Simulation summary

PBEsol ΔSCF on r2SCAN geometries predicts that a substitutional germanium dopant adjacent to a substitutional aluminum dopant (Ge_{Si}–Al_{Si}) in elemental silicon (Si) (charge -1, atom: Si with 3 Si at 2.34 Å and 1 Al at 2.41 Å, 2.4 Å from the defect) (remark: such values missed their lab check; one k-point can split like atoms by about 0.3 eV; the frozen core may make Si's shifts 10 to 20% too large) has a core-level Si 2p binding-energy shift (relative to the perfect crystal) of -0.78 eV.